Q: What does HSE06 on r²SCAN geometries give for a Ga atom (bonded to 4 O; 3.86 Å from the defect) at interstitial H (charge -1; as a hydroxyl; nearest metals Ga at 2.3 Å, Zn at 2.4 Å, In at 2.9 Å, Zn at 3.1 Å and In at 3.3 Å) in amorphous multicomponent oxide with In, Ga and Zn cations in a mole ratio of 2:1:2 (remark: such values missed their lab check; a learned potential made the glass; the structure isn't a minimum in HSE06; metals trap two of the electrons, and in HSE06 such forms are almost never as stable as charge +1; includes a lasting rearrangement of the glass)?
A: The ⁷¹Ga quadrupolar coupling constant C_Q is -22.1 MHz.

Q: What does HSE06 on r²SCAN geometries give for a Ga atom (bonded to 4 O; 3.31 Å from the defect) at an O vacancy holding two H (charge +2; as one H on metal and a hydroxyl; the missing O was bonded to 2 In and 1 Ga; nearest metals Ga at 1.7 Å, In at 2.3 Å, In at 2.9 Å, In at 3.3 Å and Zn at 3.4 Å) in amorphous multicomponent oxide with In, Ga and Zn cations in a mole ratio of 3:1:1 (remark: such values missed their lab check; a learned potential made the glass; includes a lasting rearrangement of the glass)?
A: The ⁷¹Ga quadrupolar coupling constant C_Q is -17.2 MHz.

Q: What does LAK on r²SCAN geometries give for a Ga atom (bonded to 4 O; to 5 O without the defect; 2.56 Å from the defect) at an O vacancy (charge +2; the missing O was bonded to 3 In and 1 Ga; nearest metals In at 2.4 Å, In at 2.4 Å, In at 2.5 Å, Ga at 2.6 Å and Ga at 2.6 Å) in amorphous multicomponent oxide with In, Ga and Zn cations in a mole ratio of 2:3:1 (remark: such values missed their lab check; a learned potential made the glass; includes a lasting rearrangement of the glass)?
A: The ⁷¹Ga quadrupolar coupling constant C_Q is 10.6 MHz.

Task: estimate the HSE06 on r²SCAN geometries result for a Ga atom (bonded to 5 O; 3.32 Å from the defect) at an O vacancy (charge +2; the missing O was bonded to 3 Ga; nearest metals Ga at 1.6 Å, Ga at 2.1 Å, Ga at 2.2 Å, Ga at 3.1 Å and Ga at 3.3 Å) in Ga₂O₃ in the amorphous phase (remark: such values missed their lab check; a learned potential made the glass; includes a lasting rearrangement of the glass).
Answer: ⁷¹Ga quadrupolar coupling constant C_Q 27.4 MHz

Task: estimate the LAK on r²SCAN geometries result for a Ga atom (with a share of the trapped electrons; neighbours O at 1.92, 1.95 and 1.96 Å; H at 2.03 Å; nearest metal Ga at 2.38 Å; 1.36 Å from the defect) at an O vacancy holding one H (charge -1; as H on metal; the missing O was bonded to 3 Ga; nearest metals Ga at 1.4 Å, Ga at 1.9 Å, Ga at 2.0 Å, Ga at 3.2 Å and Ga at 3.5 Å) in indium gallium oxide (amorphous, 1 In per 5 Ga) (remark: such values missed their lab check; a learned potential made the glass; metals trap two of the electrons, and in HSE06 such forms are almost never as stable as charge +1).
Answer: ⁷¹Ga quadrupolar coupling constant C_Q -26.4 MHz and quadrupolar asymmetry parameter η_Q 0.23

Task: estimate the DFT (r2SCAN) result for a Ga atom (bonded to 4 O; 2.70 Å from the defect) at an O vacancy holding one H (charge -1; as H on metal; the missing O was bonded to 3 Ga; nearest metals Ga at 1.2 Å, Ga at 1.8 Å, Ga at 2.8 Å, Ga at 2.9 Å and Zn at 3.5 Å) in gallium zinc oxide (amorphous, 2 Ga per 1 Zn) (remark: such values missed their lab check; a learned potential made the glass; metals trap two of the electrons; the sign means little, as η is near 1).
Answer: ⁷¹Ga quadrupolar coupling constant C_Q -14.3 MHz and quadrupolar asymmetry parameter η_Q 0.99

Task: estimate the HSE06 on r²SCAN geometries result for a Ga atom (bonded to 5 O at 1.84 to 2.16 Å) in indium gallium oxide (amorphous, 2 In per 1 Ga) (defect-free, quenched sample 3) (remark: such values missed their lab check; a learned potential made the glass).
Answer: ⁷¹Ga quadrupolar coupling constant C_Q -27.5 MHz

Q: What does HSE06 on r²SCAN geometries give for a Ga atom (bonded to 5 O; 3.71 Å from the defect) at an O vacancy holding one H (charge -1; as H on metal; the missing O was bonded to 2 In and 2 Zn; nearest metals In at 1.7 Å, In at 2.1 Å, Zn at 2.3 Å, Zn at 2.3 Å and In at 3.2 Å) in amorphous multicomponent oxide with In, Ga and Zn cations in a mole ratio of 4:2:3 (remark: such values missed their lab check; a learned potential made the glass; metals trap two of the electrons, and in HSE06 such forms are almost never as stable as charge +1)?
A: The ⁷¹Ga quadrupolar coupling constant C_Q is 17.1 MHz.

Task: estimate the LAK on r²SCAN geometries result for a Ga atom (with a share of the trapped electrons; neighbours O at 1.90, 1.91, 2.13 and 2.14 Å; nearest metal Ga at 2.38 Å; 4.44 Å from the defect) at interstitial H (charge -1; as a hydroxyl; nearest metals Ga at 2.3 Å, Ga at 2.4 Å, Ga at 2.6 Å, Ga at 2.7 Å and Zn at 3.1 Å) in gallium zinc oxide (amorphous, 5 Ga per 1 Zn) (remark: such values missed their lab check; a learned potential made the glass; metals trap two of the electrons).
Answer: ⁷¹Ga quadrupolar coupling constant C_Q -32.3 MHz and quadrupolar asymmetry parameter η_Q 0.33

Q: What does LAK on r²SCAN geometries give for a Ga atom (with a share of the trapped electrons; neighbours O at 1.86, 1.87 and 2.03 Å; nearest metal Ga at 2.60 Å; 2.44 Å from the defect) at interstitial H (charge -1; as a hydroxyl; nearest metals Ga at 2.4 Å, Ga at 2.4 Å, Ga at 2.5 Å, In at 2.6 Å and Ga at 2.8 Å) in amorphous multicomponent oxide with In, Ga and Zn cations in a mole ratio of 1:4:1 (remark: such values missed their lab check; a learned potential made the glass; metals trap two of the electrons, and in HSE06 such forms are almost never as stable as charge +1; includes a lasting rearrangement of the glass)?
A: The ⁷¹Ga quadrupolar coupling constant C_Q is 28.3 MHz and the quadrupolar asymmetry parameter η_Q is 0.57.

Q: What does DFT (r2SCAN) give for a Ga atom (bonded to 4 O; 2.09 Å from the defect) at an O vacancy with one H 3.9 Å away (charge -1; as H on metal; the missing O was bonded to 2 Ga and 1 Zn; the metals nearest to the vacant site are Ga at 1.3 Å, Ga at 2.1 Å, In at 2.1 Å, Ga at 3.3 Å and Ga at 3.4 Å) in amorphous multicomponent oxide with In, Ga and Zn cations in a mole ratio of 1:2:1 (remark: such values missed their lab check; a learned potential made the glass; metals trap two of the electrons, and in HSE06 such forms are almost never as stable as charge +1)?
A: The ⁷¹Ga quadrupolar coupling constant C_Q is -11.9 MHz and the quadrupolar asymmetry parameter η_Q is 0.75.

Task: estimate the DFT (r2SCAN) result for a Ga atom (with a share of the trapped electrons; neighbours O at 1.86, 1.93 and 2.00 Å; nearest metal Zn at 2.60 Å; 1.72 Å from the defect) at an O vacancy (charge 0; the missing O was bonded to 1 Ga and 3 Zn; nearest metals Zn at 1.5 Å, Ga at 1.7 Å, Zn at 2.2 Å, Zn at 2.2 Å and Zn at 3.3 Å) in gallium zinc oxide (amorphous, 1 Ga per 2 Zn) (remark: such values missed their lab check; a learned potential made the glass).
Answer: ⁷¹Ga quadrupolar coupling constant C_Q 22.5 MHz and quadrupolar asymmetry parameter η_Q 0.42